DFT results

monoclinic Ag2CdSiSe2S2 (space group #5), F substituting for Se (F_Se), in the growth that favours it most; r²SCAN with HSE06 band edges; formation energy with the Fermi level at midgap 1.03 eV